DFT results

At the r2SCAN meta-GGA level, CoPt (I41/amd) shows a main component V_zz of the EFG tensor at Pt of -2.86 ×10²¹ V/m² and a η of the EFG at Pt of 0.00.